DFT-PBEsol gives Pd$_9$NiAg$_2$ in P4/mmm, no. 123 a density of 11.73 g/cm³, a mean distance to the nearest neighbour of 2.703 Å, a lattice constant a of 3.884 Å, a lattice constant c of 11.56 Å and a mean distance from the Ag site to its 12 nearest neighbours of 2.765 Å.
DFT-r2SCAN predicts that HfW3N4 in C2/m has a density of 15.51 g/cm³, a mean distance to the nearest neighbour of 2.185 Å, a lattice constant a of 12.60 Å, a lattice constant b of 2.915 Å, a lattice constant c of 4.980 Å and a β of the conventional cell of 113.1 °.
DFT-PBEsol gives MnAg$_6$Pt$_2$ in Immm, no. 71 (antiferromagnetic order between adjacent (001) planes) a density of 12.68 g/cm³ and a mean distance to the nearest neighbour of 2.740 Å.
rev-vdW-DF2 gives In$_2$SnSe$_3$ in P2$_1$/m, no. 11 a density of 6.078 g/cm³, a mean distance to the nearest neighbour of 2.894 Å, a lattice constant a of 7.243 Å, a lattice constant b of 4.195 Å, a lattice constant c of 10.52 Å and a β of the conventional cell of 90.09 °.
DFT-PBEsol predicts that ZrRuCoGa in P4/nmm, no. 129 has a density of 9.376 g/cm³ and a mean distance to the nearest neighbour of 2.624 Å.
DFT-PBEsol gives monoclinic Ga4Cu4SeSTe6 in Pm, monoclinic a density of 6.917 g/cm³, a mean distance to the nearest neighbour of 2.575 Å, a lattice constant a of 6.980 Å, a lattice constant b of 3.830 Å, a lattice constant c of 12.77 Å and a β of the conventional cell of 97.56 °.
DFT-PBEsol predicts that HgGaAlSe3Te in P1 has a density of 5.811 g/cm³, a mean distance to the nearest neighbour of 2.483 Å, a lattice constant a of 5.805 Å, a lattice constant b of 5.868 Å, a lattice constant c of 6.825 Å and a mean distance from the Hg site to its 4 nearest neighbours of 2.699 Å.
DFT-HSE06 gives Au$_2$AlBSe$_4$ in I-4, no. 82 a density of 7.240 g/cm³, a mean distance to the nearest neighbour of 2.251 Å, a lattice constant a of 5.728 Å, a lattice constant c of 10.45 Å and a mean distance from the Au site to its 4 nearest neighbours of 2.612 Å.
DFT-r2SCAN gives ordered Hf$_{0.5}$Ti$_{1.5}$Sn in P-3m1, no. 164 (57% unlike-species pairs, P-3m1 ordering) a density of 8.200 g/cm³ and a mean distance to the nearest neighbour of 2.794 Å.
DFT-r2SCAN predicts that Mn$_5$Pd in Pmmm, no. 47 has a density of 9.354 g/cm³, a mean distance to the nearest neighbour of 2.302 Å, a lattice constant a of 2.508 Å, a lattice constant b of 3.916 Å, a lattice constant c of 6.888 Å and a mean distance from the Pd site to its 14 nearest neighbours of 2.639 Å.
r2SCAN+rVV10 gives AgMoP2S6 in P2/c a density of 3.817 g/cm³, a mean distance to the nearest neighbour of 2.123 Å, a lattice constant a of 6.643 Å, a lattice constant b of 10.97 Å, a lattice constant c of 5.658 Å and a β of the conventional cell of 104.9 °.
r2SCAN+rVV10 gives W2Sn3S6Se4 in P3m1 a density of 6.138 g/cm³, a mean distance to the nearest neighbour of 2.543 Å, a lattice constant a of 3.570 Å, a lattice constant c of 30.20 Å and a mean distance from the W site to its 6 nearest neighbours of 2.526 Å.
DFT-r2SCAN gives ScNbRuIn in P4mm, no. 99 a density of 7.857 g/cm³, a mean distance to the nearest neighbour of 2.805 Å, a lattice constant a of 3.085 Å, a lattice constant c of 7.858 Å and a mean distance from the Nb site to its 13 nearest neighbours of 2.976 Å.
DFT-r2SCAN predicts that MgV$_2$ZrO$_6$ in R3, no. 146 (antiferromagnetic order between adjacent (0001) planes) has a density of 4.871 g/cm³ and a mean distance to the nearest neighbour of 1.998 Å.
DFT-PBEsol predicts that PtCu$_5$In$_4$ in P3m1, no. 156 has a density of 9.570 g/cm³, a mean distance to the nearest neighbour of 2.660 Å, a lattice constant a of 2.952 Å, a lattice constant c of 22.35 Å and a mean distance from the In site to its 12 nearest neighbours of 3.046 Å.
DFT-PBEsol gives Mn$_3$B in I-42m, no. 121 a density of 8.071 g/cm³, a mean distance to the nearest neighbour of 2.095 Å, a lattice constant a of 8.338 Å, a lattice constant c of 4.158 Å and a mean distance from the Mn site to its first shell of neighbours of 2.436 Å.
DFT-PBEsol predicts that CoNi$_4$Fe$_3$ in I4/mmm, no. 139 (remark: doubtful) has a density of 8.960 g/cm³, a mean distance to the nearest neighbour of 2.457 Å, a lattice constant a of 3.475 Å, a lattice constant c of 14.16 Å and a mean distance from the Ni site to its 12 nearest neighbours of 2.473 Å.
DFT-PBEsol gives Ti$_2$Fe$_3$Al in P4/mmm, no. 123 a density of 6.657 g/cm³, a mean distance to the nearest neighbour of 2.490 Å, a lattice constant a of 2.899 Å, a lattice constant c of 8.615 Å and a mean distance from the Ti site to its 8 nearest neighbours of 2.503 Å.
DFT-r2SCAN predicts that TiO2 in P63/mmc has a density of 1.815 g/cm³, a mean distance to the nearest neighbour of 1.810 Å, a lattice constant a of 5.915 Å, a lattice constant c of 9.643 Å and a mean distance from the Ti site to its 4 nearest neighbours of 1.810 Å. When TiO2 (rutile, P42/mnm) is measured, the density is 4.17 g/cm³ (given as specific gravity).
DFT-r2SCAN predicts that BaCaTiSe$_4$ in P2$_1$/m, no. 11 has a density of 4.342 g/cm³, a mean distance to the nearest neighbour of 2.579 Å, a lattice constant a of 6.980 Å, a lattice constant b of 7.065 Å, a lattice constant c of 8.809 Å and a β of the conventional cell of 107.6 °.
DFT-PBEsol predicts that W2Co8NiGa in P3m1 has a density of 11.84 g/cm³, a mean distance to the nearest neighbour of 2.371 Å, a lattice constant a of 4.603 Å, a lattice constant c of 7.396 Å and a mean distance from the W site to its 16 nearest neighbours of 2.726 Å.
r2SCAN+D3(BJ) predicts that Zr$_4$S$_5$Se$_2$Te in P3m1, no. 156 has a density of 4.622 g/cm³, a mean distance to the nearest neighbour of 2.640 Å, a lattice constant a of 3.633 Å, a lattice constant c of 25.49 Å and a mean distance from the Zr site to its 6 nearest neighbours of 2.657 Å.
DFT-r2SCAN gives orthorhombic ZrAl4GeSe10 in Amm2, orthorhombic a density of 4.489 g/cm³, a mean distance to the nearest neighbour of 2.513 Å, a lattice constant a of 12.26 Å, a lattice constant b of 5.120 Å, a lattice constant c of 12.51 Å and a mean distance from the Se site to its first shell of neighbours of 2.593 Å.
DFT-PBEsol predicts that LaZnGa in P6$_3$mc, no. 186 has a density of 6.821 g/cm³, a mean distance to the nearest neighbour of 2.793 Å, a lattice constant a of 4.512 Å, a lattice constant c of 7.568 Å and a mean distance from the Ga site to its 3 nearest neighbours of 2.646 Å.
DFT-r2SCAN predicts that Hg2Mg3Se5 in R3m has a density of 5.234 g/cm³, a mean distance to the nearest neighbour of 2.602 Å, a lattice constant a of 4.277 Å, a lattice constant c of 52.21 Å and a mean distance from the Mg site to its 4 nearest neighbours of 2.588 Å.
DFT-PBEsol gives Mn$_2$CoPd$_3$ in Cmmm, no. 65 a density of 9.921 g/cm³, a mean distance to the nearest neighbour of 2.627 Å, a lattice constant a of 3.844 Å, a lattice constant b of 11.59 Å, a lattice constant c of 3.668 Å and a mean distance from the Pd site to its 12 nearest neighbours of 2.682 Å.
DFT-PBEsol predicts that KScTe$_4$ in P4/nbm, no. 125 has a density of 5.286 g/cm³, a mean distance to the nearest neighbour of 2.993 Å, a lattice constant a of 6.577 Å, a lattice constant c of 8.633 Å and a mean distance from the Sc site to its 8 nearest neighbours of 3.030 Å.
DFT-r2SCAN predicts that ordered Al$_{0.8}$Ga$_{0.2}$N in I-4m2, no. 119 has a density of 3.877 g/cm³, a mean distance to the nearest neighbour of 1.896 Å, a lattice constant a of 3.110 Å, a lattice constant c of 21.94 Å and a mean distance from the Al site to its 4 nearest neighbours of 1.893 Å.
DFT-PBEsol gives YCo$_2$Sb$_2$ in I4/mmm, no. 139 a density of 7.979 g/cm³, a mean distance to the nearest neighbour of 2.608 Å, a lattice constant a of 4.188 Å, a lattice constant c of 10.69 Å and a mean distance from the Sb site to its 5 nearest neighbours of 2.520 Å.
DFT-r2SCAN predicts that NiAl$_2$Se$_4$ in C2/m, no. 12 (remark: not the ground state; doubtful) has a density of 5.321 g/cm³, a mean distance to the nearest neighbour of 2.482 Å, a lattice constant a of 13.06 Å, a lattice constant b of 3.714 Å, a lattice constant c of 6.247 Å and a β of the conventional cell of 118.0 °.
DFT-r2SCAN predicts that AgCa2GaTe4 in I-42m has a density of 4.268 g/cm³, a mean distance to the nearest neighbour of 2.775 Å, a lattice constant a of 6.638 Å, a lattice constant c of 13.57 Å and a mean distance from the Ca site to its 4 nearest neighbours of 3.046 Å.
DFT-HSE06 predicts that BaCaMg$_4$As$_4$ in Cmmm, no. 65 has a density of 3.896 g/cm³, a mean distance to the nearest neighbour of 2.826 Å, a lattice constant a of 6.018 Å, a lattice constant b of 13.54 Å, a lattice constant c of 6.009 Å and a mean distance from the As site to its 4 nearest neighbours of 2.660 Å.